Q: What does HSE06 give for interstitial O atom in the vicinity of the a-Al2O3/a-SiO2 interface (5.6 Å past interface 1 into the amorphous SiO2, for q = +1 bound to 1 O + 1 Si, for q = -2 bound to 2 Si) (remark: one site in one model; not converged with the cell's size; this method missed its lab check)?
A: The optical (vertical) transition level ε_opt(+1→0) with respect to the valence band maximum of amorphous Al2O3 is 2.10 eV, the E_relax after vertical transition (+1 → 0) is 1.93 eV and the mass-weighted atomic displacement on charge capture or emission, ΔQ (+1/0) is 2.5 amu^½ Å.